Computed values

compound; space group; system; method; remark; result
*MoOF₄ → *MoOF₃ + *F over Mo(111); -; -; rev-vdW-DF2; "this method missed its lab check; it probably has a faster way to split"; "activation barrier from the adsorbed reactant 0.07 eV; energy of the transition state relative to the gas-phase reactant -4.60 eV"
amorphous InGaZnO4 with 6.9 OH per nm²; -; "reaction O-[C3H9Si]* + Hf(NMe2)4 → O-Hf(NMe2)3* + [C3H9Si]NMe2 (Hf(NMe2)4 = tetrakis(dimethylamido)hafnium) at a full inhibitor layer of (dimethylamino)trimethylsilane (bound by SiMe3(NMe2) + H* → SiC3H9* + C2H7N; 3.4 per nm²), less one molecule per cell,, 1.16 nm² cell"; r2SCAN+rVV10; "not checked against measurements; one patch of a glass that a learned potential made; the slab has a lower form"; "transition-state energy (relative to the separated reactants) 1.65 eV; activation barrier (from the adsorbed state) 2.45 eV; reaction energy (from the separated reactants to the adsorbed products) 1.09 eV; reaction energy (from the separated reactants to the separated products) -0.02 eV"
H-terminated Si(001)-(2×1) under −3.0% in-plane strain; -; reaction SiH2(g) + H* → SiH3* (insertion in a surface bond) at a surface Si atom, lateral cell area of 2.22 nm²; rev-vdW-DF2//r2SCAN+rVV10; "not checked against measurements; a structure isn't fully relaxed"; "adsorption energy before reaction (negative if bound) -1.11 eV; reaction energy (from the separated reactants to the product) -2.75 eV"
polar o-phase (Pca21) Hf₀.₅Zr₀.₅O₂ (010) film with 6 layers of metal ions and vacuum on both sides; -; [001] polar axis, Hf and Zr on alternating atomic planes, NH₃ adsorbed on both surfaces at 1 per 27 Å² each; r2SCAN+rVV10; not checked against measurements; "change from the bulk in the spacing between cation layers 1 and 2 (counted from the surface, mean of both faces) -3.0 %; change from the bulk in the spacing between cation layers 2 and 3 (counted from the surface, mean of both faces) 0.2 %; change from the bulk in the spacing between cation layers 3 and 4 (counted from the surface, mean of both faces) -0.7 %"
reaction H2* + Br* → HBr* + H* on Si-terminated TiSi(210) (axes b < c < a); -; -; rev-vdW-DF2; -; "H-H distance in the transition state (breaking bond) 1.64 Å; H-Br distance in the transition state (forming bond) 1.48 Å; magnitude of the transition state's imaginary frequency (rigid slab) 191 cm-1; net Bader charge on the adsorbate in the transition state -0.52 e; zero-point correction to the forward barrier -0.11 eV"
HfO2; Pca21; Al on Hf's site next to N on O's site, in its lowest form at each charge; DD-r2SCAN; "the supercell may bias an open shell's anisotropy; not checked against measurements"; "slope of the formation energy with tensile biaxial strain in the (001) plane (charge -1, Fermi level at the valence band top) 39 meV/%; slope of the formation energy with tensile strain under uniaxial stress along [100] (charge -1, Fermi level at the valence band top) 2 meV/%"
amorphous In-Ga-Zn oxide (In:Ga:Zn = 2:1:2); -; "Ga atom (bonded to 4 O; 3.62 Å from the defect) at an O vacancy (charge 0; the missing O was bonded to 1 In and 3 Zn; nearest metals Zn at 1.5 Å, Zn at 1.6 Å, In at 2.0 Å, Zn at 3.1 Å and Ga at 3.6 Å)"; LAK on r2SCAN geometries; "such values missed their lab check; a learned potential made the glass"; quadrupole coupling C_Q of ⁷¹Ga -11.6 MHz
reaction Ru(C2H5)Cp(CO)2* → Ru(cyclo[CCHCHCHCH])(C2H5)(CO)2* + H* on Ru(0001) precovered with 5.0 C2H5 per nm²; -; lateral cell area: 1.59 nm²; RPBE//rev-vdW-DF2; "the layer rearranges into a higher form than its reference, and a lower one may exist; the search may have missed a lower arrangement of the layer; the reactant is unbound in this method, so this means little"; activation barrier from the adsorbed reactant 0.76 eV
gas-phase reaction MoOF4 + Si(OH)(OSiH3)3 → MoO(OSi(OSiH3)3)F3 + HF; -; "second reactant: a molecular model of a lone silanol; surface modeled: silica"; transition-state theory with Eckart tunneling on ωB97M-V//ωB97X-D3(BJ); not checked against measurements; "log10 of the reaction probability per collision (100 °C, high-pressure limit) -8.3; log10 of the reaction probability per collision (200 °C, high-pressure limit) -8.1; log10 of the reaction probability per collision (300 °C, high-pressure limit) -7.9; log10 of the reaction probability per collision (400 °C, high-pressure limit) -7.8"
bare Co(0001); -; I atom (bonded to 3 Co of the surface) of reacted EtI (split into C2H5 (on Co) and I (on Co)), coverage 1.19 per nm²; r2SCAN ΔSCF on r2SCAN+rVV10 geometries; "its lab check passed, but had no case like this; other products may be lower"; core-level I 3d5/2 binding energy (from the Fermi level, calibrated to one measured line) 619.66 eV
loss of one H atom from adsorbed CH₃NCH₂ to the N/Ti-terminated TiN(100) surface, leaving CH₂NCH₂* and H*; -; -; rev-vdW-DF2; -; "C-H distance in the transition state (breaking bond) 1.81 Å; magnitude of the transition state's imaginary frequency (rigid slab) 491 cm-1; net Bader charge on the adsorbate in the transition state -0.98 e; zero-point correction to the forward barrier -0.18 eV"
adsorbed (CH₃)₃CNH₂ on Si-terminated tetragonal WSi₂(112); -; -; RPBE//rev-vdW-DF2; the same calculation in rev-vdW-DF2 missed its lab check on binding energies; "harmonic free energy of adsorption at 10 Pa (200 °C) 0.77 eV; harmonic free energy of adsorption at 10 Pa (300 °C) 1.04 eV; harmonic free energy of adsorption at 10 Pa (400 °C) 1.30 eV"
three-step Ta(CH₃O)₅/Al(N(CH₃)₂)3/H₂ thermal ALD process for Al₃Ta on Al-terminated Al₃Ta(110); -; doses: 10 Pa for 2 s then 100 Pa for 10 s then 100 Pa for 10 s, with 5 s purges; a mean-field microkinetic model on rev-vdW-DF2 (worse than guessing on published processes); "this model missed its lab check; the model has no sink for the precursor's carbon, so any that stays limits growth; saturation is unsure, as dense layers rebuild the surface; no growth of Al3Ta, with solid TaC favoured; that may be false, as this functional puts deposition too far uphill"; "net Al growth per cycle (100 °C) 0.00 atoms/nm²; net Ta growth per cycle (100 °C) 0.00 atoms/nm²"
an isolated pair of neutral Ar and Au atoms; -; lowest electronic state found, the interaction energy over the bare nuclei's repulsion; scalar-relativistic r2SCAN; not checked against measurements; "screening function (0.7 Å apart) 0.0224; screening function (0.8 Å apart) 0.0153; screening function (0.9 Å apart) 0.0105; screening function (1 Å apart) 0.00737; screening function (1.1 Å apart) 0.00522; screening function (1.2 Å apart) 0.00372"
SiHCH₂CHCH₂(ads) on NiSi(111) with Ni/Si termination; -; -; optB88-vdW//rev-vdW-DF2; "the same calculation in rev-vdW-DF2 missed its lab check; the surface itself rearranges"; formation energy (against CH4(g), SiH4(g) and H2(g)) 1.07 eV
beta-Si₃N₄; -; Au substitutional on Si (AuSi), charge -2, spin 1/2, about C1 symmetry, nucleus: N with 3 Si at 1.72 to 1.75 Å, 4.65 Å from the atom with the most spin; HSE06; -; "isotropic ¹⁴N hyperfine coupling a 5.19 MHz; axial ¹⁴N hyperfine coupling b (A∥ = a + 2b) 1.16 MHz; quadrupole coupling eQVzz/h of ¹⁴N -2.28 MHz; field-gradient asymmetry η 0.17; net spin on the atom (in its Voronoi cell) 0.021 electrons; net s spin on the atom (in its PAW sphere) 0.002 electrons"